First-principles data

Nb4Rh4Sn3Sb (P-43m), ε_biax = -0.5% in the (111) plane by PBEsol (remark: without LO-TO splitting) → highest optical phonon frequency at Γ 230 cm-1